DFT results

formula; symmetry; system; method; remark; result
Ba6Ni5O15; #155; Se_Ni (site 2 of 3), sublattice concentration 1/5; HSE06 hybrid DFT; -; "calculated widest gap near the Fermi level 2.606 eV; calculated gap between filled and empty levels 2.606 eV; net spin moment of the cell 4 μB; largest spin moment on one atom 1.685 μB"
MgZr3; #69; -; r2SCAN meta-GGA; -; "lattice constant a 6.272 Å; lattice constant b 6.277 Å; lattice constant c 9.143 Å; density 5.499 g/cm³; mean distance to the nearest neighbour 3.136 Å; mean distance from Mg to its 12 nearest neighbours 3.169 Å"
In2Te3; #8; As_Te (3-fold site), sublattice concentration 1/21; r2SCAN meta-GGA; doubtful: it includes the strain energy of another functional's geometry; substitution energy 0.8 eV
V5Al; #12; Ta_V (site 2 of 3), sublattice concentration 1/20; PET-OMAD-S (machine-learned potential); -; substitution energy 0.2 eV
BaCdOPo; P63mc; (11-20) surface, 11.1 Å film; HSE06 hybrid DFT; -; calculated band gap 2.2 eV
Ti4P3; I-43d; Se substituting for P, 1 in 12; mBEEF; -; substitution energy 0.9 eV
tetragonal YC2; -; Mo_Y, sublattice concentration 1/16; r2SCAN meta-GGA; -; "lattice constant a 3.644 Å; lattice constant c 6.161 Å; mean distance from the doped site to its 10 nearest neighbours 2.476 Å; change in volume per atom -2.102 %"
InAl4PSb4; #82; -; MACE-MPA-0+D3(BJ) (machine-learned potential); without LO-TO splitting; top optical phonon 377 cm⁻¹